Computed values

Task: estimate the r2SCAN+rVV10 result for a two-dimensional crystal of SnSSe (P6_3mc) (2 layers) (remark: doubtful).
Answer: ionization energy 6.65 eV

Q: What does DFT (PBE) give for the (100) surface of RuSeTe (Pmn21) (9.9 Å film)?
A: The ionization energy is 4.88 eV.